- NiFeB2 [#38]: r2SCAN shear modulus G 155 GPa, Young's modulus 388 GPa, Poisson's ratio σ 0.25, ρ 7.10 g cm⁻³, K 260 GPa, universal elastic anisotropy (A_U) 0.17
- CsCl-type BeTi: r2SCAN interband contribution to ε_2 at 0.5 eV 44, interband contribution to ε_2 at 0.75 eV 37, interband contribution to ε_2 at 1 eV 30, interband contribution to ε_2 at 1.25 eV 25, interband contribution to ε_2 at 1.5 eV 25, interband contribution to ε_2 at 2 eV 30
- CuNaRbBr4 [#2]: r2SCAN+rVV10 energy above the convex hull 61 meV atom⁻¹, crystal binding energy relative to isolated atoms 2.94 eV per atom, ρ 3.92 g cm⁻³
- LaLi2CsI6 [#148]: r2SCAN+rVV10 electron effective mass m_n* (density of states) 40 mₑ, electron effective density of states (Nc) at 300 K 6.3e+21 cm^-3, E_CB2 − E_CB1 0.02 eV, effective mass of holes 2.4 mₑ, m_dh* 5.2 mₑ, N_V (300 K) 3e+20 cm^-3
- Al2WTa [#6]: r2SCAN D(E_F) 0.36 per eV per atom
- ZrScLa2O [#123]: r2SCAN mean Bader effective charge Q_B of La 0.69 e, mean Bader effective charge Q_B of Sc 0.98 e, mean Bader effective charge Q_B of Zr -0.89 e, mean Bader effective charge Q_B of O -1.47 e
- FeMn3Ta2 [#194]: r2SCAN cell volume per atom 14 Å³ per atom
- Zn2Rh3Zr3 [#193]: r2SCAN unscreened intraband plasma energy 3.91 eV, smallest principal value of unscreened ħω_p 3.19 eV, energy of the lowest-lying plasmon 14.66 eV, plasmonic quality factor −ε_1/ε_2 at 633 nm 0.15, solar absorptance of an opaque sample 36 %, visible transmittance T_vis at a film thickness of 10 nm 22 %
- MnHgTe2 [#160]: r2SCAN+rVV10 heat of formation -0.3 eV per atom
- Ti2N (dititanium nitride) [#164]: HSE06 calculated band-gap energy 0.0 eV
- Cu2Au6Zn [C2/m]: r2SCAN minimum Au–Zn interatomic distance 2.63 Å, minimum Cu–Au interatomic distance 2.71 Å
- Rh3PtTe8 [#12]: r2SCAN+rVV10 minimum Rh–Te interatomic distance 2.64 Å, minimum Pt–Te interatomic distance 2.69 Å
- ZnRh3Ca2As4 [#115]: r2SCAN Rh 4d PDOS per atom integrated over occupied states 8.5, mean energy of the filled rhodium 4d states measured from the Fermi level -2.72 eV, Zn 3d PDOS per atom integrated over occupied states 10, mean energy of the filled zinc 3d states measured from the Fermi level -7.80 eV, As 4s PDOS per atom integrated over occupied states 1.7, mean energy of the filled arsenic 4s states measured from the Fermi level -11.77 eV
- GaPSe3S [#1]: HSE06 calculated minimum direct energy gap 2.90 eV, calculated band gap with SOC 2.39 eV
- PaSc2NaS6 [#146]: r2SCAN calculated lowest direct bandgap including spin-orbit interaction 2.00 eV
- IrTi8Si2 [#12]: r2SCAN ρλ figure of merit along the worst transport axis 26.8 ×10⁻¹⁶ Ω m²